formula & case & method & remark & isotropic hyperfine coupling constant of ¹⁷⁷Hf [MHz] & dipolar ¹⁷⁷Hf hyperfine coupling constant T (A∥ = a_iso + 2T) [MHz] \\
\hline
monoclinic HfO₂ & defect pair of a substitutional Al impurity at the Hf site and a substitutional In impurity at the Hf site, charge -1, spin 1/2, about C1 symmetry, nucleus: Hf with 7 O at 2.04 to 2.25 Å, 6.69 Å from the atom with the most spin & PBEsol on HSE06 geometries & this charge is never the stable one; the isotropic part lacks core polarization & 1.99 & 0.34 \\